Compound & Symmetry & experiment & Method & Formation energy per atom [eV atom⁻¹] \\
\hline
Ba1 Ga1 Ge1 H1 & P3m1, trigonal & - & r2SCAN+rVV10 & -0.6 \\
O3 Pb1 Se1 & R3m, rhombohedral & O3 Pb1 Se1 (monoclinic, P21/m): formation enthalpy = -1.114 eV/atom (298 K) & r2SCAN+rVV10 & -1.1 \\
Al1 As2 K1 O7 & P-1, triclinic & - & r2SCAN+rVV10 & -2.0 \\
thorium hafnium zirconium nitride ThHfZr2N4 & R3m, rhombohedral & - & r2SCAN+rVV10 & -1.9 \\